When a free-standing (001) film of 6 cation layers cut from monoclinic (P21/c) HfO2 (with 3 H2O taken up on each face per 26 Å² cell) is calculated with PBEsol on r²SCAN+rVV10 geometries (remark: not checked against measurements; some molecules are loosely bound and turn easily; sensitive to the arrangement of H), the absolute vacuum-level difference between the two surfaces is 0.00 eV.